In2CuPd8, slab cut parallel to the (100) plane, about 13 Å thick (on the ordered crystal's own axes), with Sn for the outermost In by SG4 (remark: doubtful) -> electronic density of states near the Fermi level (within about 0.2 eV) 0.590 states/eV per atom
Ga2Al5N7 [C2/m], C substituting for N (next to 4 Al and 2 Ga), 1 in 21 by PBEsol (remark: doubtful: the moment doesn't fit the electron count, so bands are partly filled on this k-mesh) -> total spin moment per cell 0.890 μB, largest local magnetic moment (spin contribution) 0.219 μB
CuTiHf [P4/mmm, No. 123] by PBEsol -> lowest ω_opt(Γ) (< 0 if imaginary) 72.24 cm^-1
VGa4O8 [C2/m, No. 12] by PBEsol -> largest local magnetic moment (spin contribution) 0.835 μB
Cd4MgSe5 [I-4, No. 82], (1 0 0) slab, 19.1 Å film by HSE06 -> conduction band minimum below the vacuum level 4.76 eV
YBr3 [R-3], sheet, 4 layers by rVV10 -> ionization energy 7.38 eV
BaCaIr2N2 [P-4m2], neutral Ca-on-Ir antisite, 24-atom cell by TM -> electronic density of states near the Fermi level (within about 0.4 eV) 0.366 states/eV per atom
FrMnBr3 [P63/mmc], (10-10) surface, 13.2 Å film by r2SCAN+rVV10 (remark: not the ground state; doubtful: it includes the strain energy of another functional's geometry) -> surface formation energy 0.18 J/m²
Pd2CoFe [I4/mmm, No. 139] by PET-OMat-S (machine-learned potential) -> E_form -0.02 eV per atom
In5NP3As [R3m], (11-20) surface, 4.1 Å film by PBEsol -> conduction band minimum below the vacuum level 3.78 eV
LaMgNO [Pmc21, No. 26], Al replacing Mg, 1 in 8 by r²SCAN -> substitution energy -0.26 eV
Nb3ZrMg4N8 [R-3m, No. 166], Pb replacing Nb, 1 in 6 by r²SCAN -> electronic density of states near the Fermi level (within about 0.4 eV) 0.273 states/eV per atom
TaGaBa4O8 [Cmmm, No. 65] by HSE06 -> calculated largest energy gap near the Fermi level 4.869 eV, calculated HOMO-LUMO gap 4.869 eV
Hg7Se3Te4 [Cm, No. 8], neutral vacancy on the Se sublattice (site 1 of 3), 42-atom cell, from the pure elements by PBEsol -> defect formation enthalpy ΔH_f 1.37 eV
GaAl2Cu3Te6 [P31m, No. 157] by PET-OMat-S (machine-learned potential) -> S-wave velocity of the polycrystalline material 1.865 km s⁻¹, θ_D from the mean sound velocity 204.2 K
Zn6S2Se3Te [P-4m2, No. 115], neutral vacancy on the Zn sublattice (site 2 of 3), 24-atom cell by r²SCAN (remark: doubtful: the cell, or its vacuum, may be too small for this result) -> average outward relaxation of the first-neighbor shell around the defect -0.304 Å, largest displacement of a host atom 1.082 Å
scheelite SrWO4 [I41/a], Lu substituting for Sr, 10% Lu by HSE06 (remark: doubtful: differences from other cells or methods may come from unequal k-meshes, smearings or other settings) -> largest local magnetic moment (spin contribution) 0.093 μB
InCu2Sm [Fm-3m, No. 225], (1 1 0) slab, 4.7 Å film by PBEsol (remark: not the ground state) -> workfunction 2.68 eV
Hg2SnGeP4 [I-4] by r²SCAN (remark: doubtful: the gap is so narrow that the bands may be inverted) -> m_h* (harmonic average over directions) 0.051 m_0
W5S7Se3 [Cm, No. 8], two-dimensional crystal, 1 layer by r2SCAN+D3(BJ) -> cleavage energy E_cl 0.45 J/m²
CuCaSi2 [Cmcm, No. 63] by HISS -> calculated energy gap 0.00 eV
Ni6FeGe [P4/mmm, No. 123], Co replacing Fe, 1 in 4 by PBEsol -> substitution energy 0.54 eV
Li2RaGeTe2Se2 [Fmm2] by PET-MAD-S 1.6 (machine-learned potential) -> volume 30.5 Å³/atom
hexagonal Fe3Ge by PBEsol -> unit-cell edge length a 5.056 Å, c 4.139 Å; vs experiment: a = 5.174, c = 4.222 Å (DO19 (Ni3Sn type), powder, X-ray diffraction)
Ga5ScN6 [P3m1, No. 156], As replacing N (site 2 of 6), 1 in 18 by HSE06 -> calculated largest energy gap near the Fermi level 2.210 eV, calculated HOMO-LUMO gap 2.210 eV
Pt3Fe [P63/mmc, No. 194], (10-10) slab, 9.5 Å film by PBEsol+DMFT -> largest long-lived d-shell local moment in the paramagnetic state 2.966 μB, maximum instantaneous local moment of a d shell 3.100 μB
Zn2CdO3 [Pm, No. 6], neutral vacancy on the O sublattice (site 1 of 6), 24-atom cell, from the pure elements by r²SCAN -> defect formation enthalpy ΔH_f 2.94 eV
CoZrScGe2 [C2/m, No. 12] by LDA -> electronic density of states near the Fermi level (within about 0.4 eV) 0.640 states/eV per atom
SrPb2BaO4 [Cmmm, No. 65] by LDA -> E_form -2.17 eV per atom
PdLiRbF6 [P312, No. 149], (11-20) slab, 7.9 Å film by HSE06 -> nearest-neighbor distance averaged over all atoms 1.928 Å, slab thickness between the outermost nuclei 7.480 Å, shortest interatomic contact 1.679 Å
ZnAuCa4 [P4/mmm, No. 123], (1 1 0) slab, 10.3 Å film by mTASK (remark: doubtful) -> electronic density of states near the Fermi level (within about 0.2 eV) 0.673 states/eV per atom
W3GeSi5 [Fmm2, No. 42], neutral Ge-on-W antisite (next to 3 Ge and 7 Si), 27-atom cell, from the pure elements by r²SCAN -> defect formation enthalpy ΔH_f 5.33 eV